Computed values

ZB GaAs, Au atom occupying a Ga lattice site by DD-RSH-CAM => nearest-neighbor Au-As distance (charge state 0) 2.47 Å, displacement of Au from the lattice site in charge state 0 0.04 Å, nearest-neighbor Au-As distance (charge state -1) 2.46 Å, displacement of Au from the lattice site in charge state -1 0.06 Å, nearest-neighbor Au-As distance (charge state -2) 2.45 Å, displacement of Au from the lattice site in charge state -2 0.09 Å